Calculated properties

Ti2Ag (space group I4/mmm) by PW91 => D(E) averaged from about 0.2 eV below to about 0.2 eV above EF 0.730 states/eV per atom, average Fermi velocity 3.315 10⁵ m/s
SnGe (space group P63/mmc) by DFT (LDA) => D(E) averaged from about 0.2 eV below to about 0.2 eV above EF 0.515 states/eV per atom, average Fermi velocity 9.786 10⁵ m/s
Sc3BBi (space group Pm-3m) by DFT-PBEsol => D(E) averaged from about 0.2 eV below to about 0.2 eV above EF 0.525 states/eV per atom, Hill-averaged shear modulus GH 66.40 GPa, aggregate Young's modulus Y (VRH) 157.9 GPa, elastic stiffness constant C11 195.1 GPa, elastic stiffness constant C12 29.27 GPa, elastic stiffness constant C44 57.20 GPa
Zr3Mo2N5 (space group R-3m), (0001)-plane biaxial strain: -1.5%, cell clamped out of plane by DFT-PBEsol => D(E) averaged from about 0.2 eV below to about 0.2 eV above EF 0.458 states/eV per atom, energy relative to the unstrained structure 10.96 meV atom⁻¹, average in-plane stress (tensile positive) -10.67 GPa
iridium(IV) oxide (space group P42/mnm), pressurized to 8 GPa by DFT (r2SCAN) => D(E) averaged from about 0.2 eV below to about 0.2 eV above EF 0.452 states/eV per atom
ScNiO3 (space group P4mm), pressurized to 1.5 GPa by DFT-PBEsol => D(E) averaged from about 0.2 eV below to about 0.2 eV above EF 0.286 states/eV per atom
L21 Co2FeGe by PW91 (remark: doubtful) => D(E) averaged from about 0.2 eV below to about 0.2 eV above EF 0.776 states/eV per atom, spin polarization near the Fermi level -49.77 %
CaF2-type cobalt disilicide by DFT-PBE => D(E) averaged from about 0.2 eV below to about 0.2 eV above EF 0.353 states/eV per atom, average Fermi velocity 7.350 10⁵ m/s
Pt3Cd3Ga2 (space group Pmm2) by RPBE => D(E) averaged from about 0.2 eV below to about 0.2 eV above EF 0.317 states/eV per atom
BaCd2PSb (space group P3m1) by DFT-PBE => D(E) averaged from about 0.2 eV below to about 0.2 eV above EF 0.033 states/eV per atom
Co3NiGe4 (space group R3) by DFT-PBE (remark: doubtful: the k-mesh, or the interpolation on it, may be too coarse) => D(E) averaged from about 0.2 eV below to about 0.2 eV above EF 0.436 states/eV per atom
VSiCSn (space group R3m) by rev-vdW-DF2 => D(E) averaged from about 0.2 eV below to about 0.2 eV above EF 0.715 states/eV per atom, average Fermi velocity 2.279 10⁵ m/s, spin polarization near the Fermi level 39.17 %, largest local spin magnetic moment μ_spin 1.111 μ_B
CoCuIn2 (space group P4/mmm) by DFT-PBE (remark: not the ground state) => D(E) averaged from about 0.2 eV below to about 0.2 eV above EF 0.338 states/eV per atom, average Fermi velocity 6.720 10⁵ m/s, spin polarization near the Fermi level -9.56 %, largest local spin magnetic moment μ_spin 0.806 μ_B
SiTa (space group I-4m2) by DFT-PBE => D(E) averaged from about 0.2 eV below to about 0.2 eV above EF 0.517 states/eV per atom, average Fermi velocity 6.330 10⁵ m/s
Ag2ZnSiSe4 (space group P-3m1) by PBE+D3(BJ) => D(E) averaged from about 0.2 eV below to about 0.2 eV above EF 0.420 states/eV per atom
TiTaNbN3 (space group Imm2), (010)-plane biaxial strain: +3.6%, cell clamped out of plane by DFT (LDA) => D(E) averaged from about 0.2 eV below to about 0.2 eV above EF 0.409 states/eV per atom, energy relative to the unstrained structure 59.62 meV atom⁻¹, average in-plane stress (tensile positive) 23.36 GPa
Mg2MoN2I (space group P-6m2) by PW91 => D(E) averaged from about 0.2 eV below to about 0.2 eV above EF 0.442 states/eV per atom
Pt2GeSi (space group Pmn21) by DFT-PBEsol => D(E) averaged from about 0.2 eV below to about 0.2 eV above EF 0.234 states/eV per atom
In4NPAs2 (space group P-42m) by DFT (r2SCAN) (remark: doubtful) => D(E) averaged from about 0.2 eV below to about 0.2 eV above EF 0.038 states/eV per atom
L10 FeNi (space group P4/mmm), at 10 GPa by DFT (r2SCAN) => D(E) averaged from about 0.2 eV below to about 0.2 eV above EF 0.555 states/eV per atom, average Fermi velocity 5.242 10⁵ m/s, spin polarization near the Fermi level -49.68 %, largest local spin magnetic moment μ_spin 2.835 μ_B; vs expt.: Fe0.5Ni0.5 (alloy, Fm-3m) at ambient pressure: ordered moment 2.6 μB (for Fe, neutron diffraction and magnetometry)
InAuSb2 (space group R3m) by DFT-PBE => D(E) averaged from about 0.2 eV below to about 0.2 eV above EF 0.661 states/eV per atom, average Fermi velocity 5.724 10⁵ m/s, Hill-averaged shear modulus GH 3.55 GPa, aggregate Young's modulus Y (VRH) 10.38 GPa, elastic stiffness constant C11 54.63 GPa, elastic stiffness constant C12 42.87 GPa
Pd2InSb (space group Pmma) by DFT (r2SCAN) => D(E) averaged from about 0.2 eV below to about 0.2 eV above EF 0.434 states/eV per atom
TaWMo (space group Fmm2), ε_biax = +3% in the (001) plane by DFT-PBE => D(E) averaged from about 0.2 eV below to about 0.2 eV above EF 0.499 states/eV per atom, average Fermi velocity 7.204 10⁵ m/s, energy relative to the unstrained structure 33.44 meV atom⁻¹, average in-plane stress (tensile positive) 10.18 GPa
NbMoN2 (space group P3m1), pressurized to 8 GPa by DFT-PBEsol => D(E) averaged from about 0.2 eV below to about 0.2 eV above EF 0.610 states/eV per atom, average Fermi velocity 3.091 10⁵ m/s